Calculated properties

At the CAM-B3LYP level, PbB2SeS3 [C2] (remark: doubtful: it includes the strain energy of another functional's geometry) shows a mixing energy relative to PbB2Se4 and PbB2S4 in the I422 structure of 3.837 meV/atom.

At the WC level, PbB2Se3S [C2] shows a mixing energy relative to PbB2Se4 and PbB2S4 in the I422 structure of 2.920 meV/atom.